DFT-LDA predicts that Ti₈PbGe₃ (titanium lead germanide) (No. 44) (under an applied pressure of 7.5 GPa) has a near-Fermi-level density of states (DOS, window half-width ≈ 0.4 eV) of 0.826 states/eV per atom.
r²SCAN+rVV10 predicts that L12 CrPd₃ (uniaxial [001] strain of -1.5%, laterally clamped) has a near-Fermi-level density of states (DOS, window half-width ≈ 0.4 eV) of 1.075 states/eV per atom, a maximum site-projected spin moment of 3.502 μB, an E(ε) − E(0) of 2.287 meV/atom and an applied uniaxial stress (σ > 0 for tension) of -3.558 GPa.
r2SCAN meta-GGA gives TiTe₂Se (No. 11) a near-Fermi-level density of states (DOS, window half-width ≈ 0.4 eV) of 0.262 states/eV per atom.
rMS-RPBEl gives the Ni-Pd-In-Sn compound Ni₃Pd₃In₂Sn₄ (No. 44) a near-Fermi-level density of states (DOS, window half-width ≈ 0.4 eV) of 0.392 states/eV per atom.
vdW-DF-cx predicts that Hf₂SnPtSe₈ (hafnium tin platinum selenide) (No. 10) (+1.2% [100] uniaxial strain) has a near-Fermi-level density of states (DOS, window half-width ≈ 0.4 eV) of 0.269 states/eV per atom.
BEEF-vdW predicts that LaSnO (lanthanum tin oxide) (No. 129) (remark: doubtful) has a near-Fermi-level density of states (DOS, window half-width ≈ 0.4 eV) of 0.332 states/eV per atom.
DFT-LDA gives Pb₄S₃O₅ (No. 1) a near-Fermi-level density of states (DOS, window half-width ≈ 0.4 eV) of 0.381 states/eV per atom.
r2SCAN meta-GGA predicts that Y2TeSe3 (P-4m2) has a near-Fermi-level density of states (DOS, window half-width ≈ 0.4 eV) of 0.159 states/eV per atom, a maximum zone-centre vibrational frequency of the computational cell of 200.0 1/cm and an E_mix (ref. YTe₂ and YSe₂, both P4/nmm) of 10.93 meV/atom.